Simulation summary

crystal & symmetry & theory & DOS near E$_F$ (about ±0.2 eV) [states/eV per atom] \\
\hline
Ga$_3$AlN$_3$Sb & Cm & LDA & 0.048 \\